Formula; Space group; Case; Functional; Remark; Result
ordered LaCu2As0.5P1.5; Amm2, no. 38; -; PBEsol; -; "density of states within about 0.4 eV of the Fermi level 0.358 states/eV per atom; energy of mixing from LaCu2P2 and LaCu2As2 in the I4/mmm structure 1.090 meV/atom"
Ca3PdGa3Ge2; P31m; Sn substituting for Ge, 1 in 6; optB88-vdW; -; density of states within about 0.4 eV of the Fermi level 0.359 states/eV per atom
MgPtNiAl; F-43m, no. 216; -; HSE06; -; density of states within about 0.4 eV of the Fermi level 0.402 states/eV per atom
Y3Ru2Al9; Immm, no. 71; Ge_Al center (8-fold site), substitution level 1/18; BEEF-vdW; -; density of states within about 0.4 eV of the Fermi level 0.410 states/eV per atom
Ca2Pt3InGa4; P-4m2, no. 115; -; HLE17; -; density of states within about 0.4 eV of the Fermi level 0.453 states/eV per atom
Ti4SiC2Sb; P-6m2, no. 187; neutral Sb_Ti center (site 1 of 2), 32 atoms per supercell; LDA; -; density of states within about 0.4 eV of the Fermi level 0.524 states/eV per atom
MgAu2Zn5; C2/m; -; r²SCAN; -; density of states within about 0.4 eV of the Fermi level 0.260 states/eV per atom
Ni3B; Cmcm, no. 63; Zn_Ni center (14-fold site), substitution level 1/18; LDA; -; density of states within about 0.4 eV of the Fermi level 0.765 states/eV per atom
Nb14MoIn; P4/mmm, no. 123; -; r2SCAN-L; -; density of states within about 0.4 eV of the Fermi level 1.104 states/eV per atom
CuCoGaO4; Imma; -; r²SCAN; "not the ground state; doubtful"; "density of states within about 0.4 eV of the Fermi level 0.297 states/eV per atom; spin polarisation near the Fermi level -85.87 %"
AgPdAuSn4; P2/m, no. 10; -; HSE06; -; density of states within about 0.4 eV of the Fermi level 0.324 states/eV per atom
Ti3Cu2Al; P4/mmm, no. 123; neutral H_i center, 24 atoms per supercell; PBEsol; -; density of states within about 0.4 eV of the Fermi level 0.983 states/eV per atom